[r2SCAN] Co substituting for Si at the Σ9 (221)[1-10] symmetric tilt grain boundary in fluorite CoSi2, 0.79 solute atoms per nm² (remark: not checked against measurements; a lower, rearranged form isn't counted): most-stable-site segregation energy, bulk CoSi2 same-site reference, negative when bound = -0.65 eV